Simulation summary

At the DFT-r2SCAN level, tetragonal Li2AuSn2(001) in I41/amd (terminated by half a plane of Au over LiSn) shows a tensile surface stress τ averaged over in-plane directions of 0.4 N/m.
According to DFT-r2SCAN, the (10-10) surface of TiTa2AlC2 in P63/mmc (ending in 0.5 Al (out of TiAl) over Ta (out of TaC), C (out of TaC), TiAl0.5 (out of TiAl) and TaC) has a tensile surface stress τ averaged over in-plane directions of 1.8 N/m.
According to r²SCAN+rVV10, tetragonal ordered HgTe0.5S0.5(110) in P-4m2 (terminated by half a plane of Hg over TeS) has a tensile surface stress τ averaged over in-plane directions of 0.4 N/m.
According to DFT-r2SCAN, hexagonal CrAs(10-10) in P63/mmc (terminated by As over 2 Cr) has a tensile surface stress τ averaged over in-plane directions of 0.3 N/m.
According to r²SCAN+rVV10, triclinic CrH16C8O2Br2(010) in P-1 (terminated by half a plane of H over half a plane of H and HC) has a tensile surface stress τ averaged over in-plane directions of 0.1 N/m.
According to DFT-r2SCAN, tetragonal MnCoGa(110) in I4mm (terminated by MnCoGa over MnCoGa) has a tensile surface stress τ averaged over in-plane directions of 2.7 N/m.
At the DFT-r2SCAN level, full-Heusler Ru2MnGe(110) (terminated by Ru2MnGe over Ru2MnGe) shows a tensile surface stress τ averaged over in-plane directions of 3.1 N/m.
At the DFT-r2SCAN level, the (111) surface of Ca2SnO2S2 in C2/m (ending in O over S) shows a tensile surface stress τ averaged over in-plane directions of 0.8 N/m.
At the DFT-r2SCAN level, hexagonal TaZn2(11-20) in P63/mmc (terminated by Zn over Ta2Zn2) shows a tensile surface stress τ averaged over in-plane directions of 2.2 N/m.
According to DFT-r2SCAN, CsCl-type AgF(210) (terminated by half a plane of F over Ag) has a tensile surface stress τ averaged over in-plane directions of 0.7 N/m.
According to DFT-r2SCAN, the (101) surface of ThRh4B4 in P42/nmc (ending in half a plane of Th2B2 over Rh) has a tensile surface stress τ averaged over in-plane directions of 2.6 N/m.
At the DFT-r2SCAN level, the (010) surface of LaGe in Cmcm (ending in La over 2 Ge) shows a tensile surface stress τ averaged over in-plane directions of 0.1 N/m.
According to DFT-r2SCAN, monoclinic HfPdGe(11-3) in P21/m (terminated by PdGe3 over 2 Hf) has a tensile surface stress τ averaged over in-plane directions of 1.9 N/m.
At the DFT-r2SCAN level, orthorhombic Ag2HgGeO4(010) in Fmm2 (terminated by half a plane of Ag over O) shows a tensile surface stress τ averaged over in-plane directions of 0.8 N/m.
According to DFT-r2SCAN, cubic TiFe(100) in Pm-3m (terminated by half a plane of Fe over Ti) has a tensile surface stress τ averaged over in-plane directions of 1.7 N/m.
At the r²SCAN+rVV10 level, tetragonal CsAuI3 perovskite(001) in I4/mmm (terminated by half a plane of Cs over I) shows a tensile surface stress τ averaged over in-plane directions of -0.1 N/m.
At the DFT-r2SCAN level, orthorhombic SnF2(101) (terminated by Sn over F) shows a tensile surface stress τ averaged over in-plane directions of 0.2 N/m.
At the DFT-r2SCAN level, the (10-11) surface of NdPt5 in P6/mmm (ending in half a plane of Pt over Pt and NdPt2) shows a tensile surface stress τ averaged over in-plane directions of 1.7 N/m.
At the DFT-r2SCAN level, tetragonal Al2TeO6(101) in P42/mnm (terminated by O over Al, O, O and Te) shows a tensile surface stress τ averaged over in-plane directions of -1.1 N/m.
According to DFT-r2SCAN, tetragonal ordered Mg0.5Zn0.5Ir2Ga(001) in P4/mmm (terminated by half a plane of MgGa over 2 Ir) has a tensile surface stress τ averaged over in-plane directions of 2.7 N/m.
At the DFT-r2SCAN level, the (010) surface of YAgSe2 in P212121 (ending in Se over Se and YAg) shows a tensile surface stress τ averaged over in-plane directions of 0.0 N/m.
According to DFT-r2SCAN, monoclinic Sr7Ru4O19(100) in C2/m (terminated by 2 O over SrO) has a tensile surface stress τ averaged over in-plane directions of 0.0 N/m.
At the r²SCAN+rVV10 level, the (211) surface of CsCl-type CsI in Pm-3m (ending in half a plane of CsI over CsI) shows a tensile surface stress τ averaged over in-plane directions of 0.2 N/m.
At the r²SCAN+rVV10 level, rhombohedral CdInPS(11-20) in R3m (terminated by CdInPS over CdInPS) shows a tensile surface stress τ averaged over in-plane directions of 0.3 N/m.
According to DFT-r2SCAN, orthorhombic ErNiSn(100) in Pnma (terminated by Er over NiSn) has a tensile surface stress τ averaged over in-plane directions of 1.2 N/m.
At the DFT-r2SCAN level, orthorhombic Cu3AsS4(010) in Pmn21 (terminated by Cu2S2 over CuAsS2) shows a tensile surface stress τ averaged over in-plane directions of -0.2 N/m.
According to DFT-r2SCAN, pyrite-type SiAs2(100) (terminated by As over Si) has a tensile surface stress τ averaged over in-plane directions of 1.5 N/m.
According to DFT-r2SCAN, the (100) surface of MoN in Pnma (ending in N over 2 Mo) has a tensile surface stress τ averaged over in-plane directions of 1.7 N/m.
At the DFT-r2SCAN level, orthorhombic Rh3Si4(001) in Pnma (terminated by Si over Rh (out of RhSi), half a plane of Rh, Si, Si, Si (out of RhSi), Rh and Si) shows a tensile surface stress τ averaged over in-plane directions of 0.2 N/m.
According to DFT-r2SCAN, orthorhombic Na2Pd3O4(011) in Immm (terminated by half a plane of Pd over O) has a tensile surface stress τ averaged over in-plane directions of 0.7 N/m.
At the DFT-r2SCAN level, the (010) surface of La5B2N6 in C2/m (ending in La5B2N6 over La5B2N6) shows a tensile surface stress τ averaged over in-plane directions of 0.2 N/m.
According to DFT-r2SCAN, tetragonal Sr2AgCuO4(100) in P4/mmm (terminated by half a plane of SrAg over 2 O) has a tensile surface stress τ averaged over in-plane directions of -0.2 N/m.